Calculated properties

Compound & Symmetry & Case & Functional & Remark & Result \\
\hline
orthorhombic Mg$_{5}$PdZn$_{2}$ & Fmmm, #69 & point defect $\mathrm{V_{Pd}}^{0}$, 32-atom supercell & HISS & - & DOS within ~0.4 eV of E$_{F}$ 0.267 states/eV per atom \\
tetragonal Fe$_{6}$GaGe & P4/mmm, #123 & point defect $\mathrm{Si_{Ge}}$, 1-in-4 replacement & PBEsol & - & DOS within ~0.4 eV of E$_{F}$ 0.676 states/eV per atom; spin polarisation in the vicinity of the Fermi level -44.59 %; net μ$_{spin}$ per cell 53.25 Bohr magnetons; largest single-site spin moment (m$_{max}$) 2.283 Bohr magnetons \\
trigonal F$_{6}$KMnV(11$\bar{2}$0) slab & P312, #149 & 10.9 Å slab & WC & - & CBM depth below vacuum 4.2 eV \\
L12 Fe$_{3}$Ga & Pm$\bar{3}$m, #221 & point defect $\mathrm{Hg_{Ga}}$, 25% Hg substitution & r2SCAN & - & a 3.690 Å; mean dopant–neighbour distance over the 12 closest atoms 2.658 Å; ΔV$_{atom}$/V$_{atom}$ 4.068 % \\
cubic hafnium pyrovanadate & Pa$\bar{3}$, #205 & point defect $\mathrm{Cd_{V}}$, 1-in-8 replacement & HSE06 & doubtful & theoretical largest E$_{g}$ near the Fermi energy 2.789 eV \\
NbNiSi2 & P4/nmm & (100) surface, 3.5 Å film & HSE06 & - & theoretical energy gap 0.0 eV \\
tetragonal Ag$_{4}$Sr & I4/mmm, #139 & - & PET-OMAD-S (machine-learned potential) & - & lowest ω$_{opt}$(Γ) (< 0 if imaginary) 62.16 1/cm \\
orthorhombic BaLa$_{2}$MgO$_{5}$ & Immm, #71 & point defect $\mathrm{K_{Ba}}$, 1-in-5 replacement & r2SCAN & - & a 3.902 Å; b lattice parameter 6.067 Å; unit-cell edge length c 11.86 Å; mean dopant–neighbour distance over the 10 closest atoms 3.087 Å; ΔV$_{atom}$/V$_{atom}$ 0.146 % \\
tetragonal RhTi$_{2}$W(110) slab & P4/mmm, #123 & 4.4 Å slab & HSE03 & - & theoretical energy gap 0.0 eV \\
triclinic MgPb$_{6}$S$_{8}$Zn & P$\bar{1}$, #2 & - & PBEsol & - & avg. distance from Zn to its 6 NNs 2.629 Å \\
VPtSe4 & - & sheet & r2SCAN & - & theoretical largest E$_{g}$ near the Fermi energy 0.632 eV; theoretical energy separation between the highest filled and lowest empty states 0.632 eV \\
hexagonal BiKSr(10$\bar{1}$0) slab & P6$_{3}$/mmc, #194 & 10.2 Å slab & HSE06 & doubtful & E$_{vac}$ − E$_{F}$ 3.6 eV \\